Calculated properties

crystal & symmetry & functional & ΔE$_{ads}$(OH) at the HSE06 level [eV] & E$_{ads}$(Cl) from HSE06 [eV] & HSE06 adsorption energy difference E$_{ads}$(Cl) − E$_{ads}$(OH) [eV] \\
\hline
PrNi$_{3}$Sb$_{2}$(100) surface & C2/m & the study of adsorption in HSE06 (starting from r2SCAN's structures) & -1.28 & -2.13 & -0.851 \\